Crystal & Symmetry & Case & Method & Remark & Result \\
\hline
Y2Co2Ga & Cmmm & (100) surface, 7.4 Å film & PBEsol & - & DOS near E$_F$ (about ±0.2 eV) 0.973 states/eV per atom; degree of spin polarisation around E$_F$ -19.69 %; maximum spin magnetic moment on a single atom 0.582 μB \\
orthorhombic TiCoNi$_2$Al$_2$ & #65 & (010) slab, 6.2 Å thick film & PBEsol & - & DOS near E$_F$ (about ±0.2 eV) 0.625 states/eV per atom \\
Co$_2$PtNi$_2$ & - & (001) surface slab, approximately 8 Å in thickness, {110}-oriented in the parent tetragonal frame, iron in place of the outermost cobalt & PBEsol & - & DOS near E$_F$ (about ±0.2 eV) 0.965 states/eV per atom; degree of spin polarisation around E$_F$ -59.94 %; maximum spin magnetic moment on a single atom 3.150 μB \\
tetragonal ordered W$_{0.75}$Mo$_{0.25}$ & #129 & (100) slab, 7.9 Å thick film & r²SCAN & doubtful: the cells may differ in a second way, such as a distortion that only some of them made, so their differences needn't come from the stated change & DOS near E$_F$ (about ±0.2 eV) 0.864 states/eV per atom \\
ZrTiSi2 & Pmn21 & - & r²SCAN & - & DOS near E$_F$ (about ±0.2 eV) 0.262 states/eV per atom \\
Zr4TaC4 & I4/m & (100) surface, 7.3 Å film & HISS & - & DOS near E$_F$ (about ±0.2 eV) 0.322 states/eV per atom \\
Y2Ni2Cu3 & C2/m & (100) surface, 8.8 Å film & HISS & - & DOS near E$_F$ (about ±0.2 eV) 0.374 states/eV per atom \\
tetragonal TiRh$_5$Ga$_4$ & #123 & - & OFR2 & - & DOS near E$_F$ (about ±0.2 eV) 0.408 states/eV per atom \\
tetragonal CrIr$_5$ & #123 & (110) slab, 3.8 Å thick film & EV93 & - & DOS near E$_F$ (about ±0.2 eV) 1.855 states/eV per atom \\
PdSn & P63/mmc & (10-10) surface, 10.6 Å film & HSE06 & - & DOS near E$_F$ (about ±0.2 eV) 0.402 states/eV per atom \\
Sc2HfIn & P4/mmm & (110) surface, 4.6 Å film & HSE03+SOC & - & DOS near E$_F$ (about ±0.2 eV) 0.827 states/eV per atom \\
Sc2SnN & P63/mmc & (11-20) surface, 4.9 Å film & HSE06 & - & DOS near E$_F$ (about ±0.2 eV) 0.605 states/eV per atom \\
TaCoNi2 & I-4m2 & (100) surface, 9.1 Å film & PBEsol & - & DOS near E$_F$ (about ±0.2 eV) 1.072 states/eV per atom \\
LaScNi2Si2 & P-3m1 & (11-20) surface, 8.2 Å film & EV93 & - & DOS near E$_F$ (about ±0.2 eV) 0.618 states/eV per atom \\
tetragonal ZnAl$_3$ & #123 & (110) slab, 10.0 Å thick film & HISS & doubtful & DOS near E$_F$ (about ±0.2 eV) 0.268 states/eV per atom \\
MgSc3Zn & Cmcm & - & HSE06 & - & DOS near E$_F$ (about ±0.2 eV) 0.647 states/eV per atom \\
orthorhombic La$_5$Sn$_2$Ge & #55 & (010) slab, 6.3 Å thick film & vdW-DF2 & - & DOS near E$_F$ (about ±0.2 eV) 1.247 states/eV per atom \\
tetragonal BaAl$_2$Sn$_2$ & #129 & (100) slab, 5.1 Å thick film & rev-vdW-DF2 & doubtful & DOS near E$_F$ (about ±0.2 eV) 0.479 states/eV per atom \\
rhombohedral CoPdNi$_5$ & #160 & (11$\bar{2}$0) slab, 6.3 Å thick film & vdW-DF-C09 & - & DOS near E$_F$ (about ±0.2 eV) 1.589 states/eV per atom; degree of spin polarisation around E$_F$ -75.83 %; maximum spin magnetic moment on a single atom 1.888 μB \\
orthorhombic TiMoSi & #62 & (001) slab, 8.0 Å thick film & r2SCAN+D3(BJ)-ATM & - & DOS near E$_F$ (about ±0.2 eV) 0.575 states/eV per atom \\
orthorhombic Zr$_5$C$_4$N & #71 & - & r²SCAN & - & DOS near E$_F$ (about ±0.2 eV) 0.156 states/eV per atom \\
CaPd$_2$InGa & - & (100) surface slab, film thickness ~9 Å, plane indexed on the ordered lattice & HSE12 & - & DOS near E$_F$ (about ±0.2 eV) 0.375 states/eV per atom \\
monoclinic TaSn$_3$S$_4$Se$_4$ & #6 & freestanding sheet, layer count 1 & LDA & doubtful & DOS near E$_F$ (about ±0.2 eV) 0.237 states/eV per atom \\
YZrGe & - & (100) surface slab, film thickness ~8 Å, plane indexed on the ordered lattice & WC & - & DOS near E$_F$ (about ±0.2 eV) 1.001 states/eV per atom \\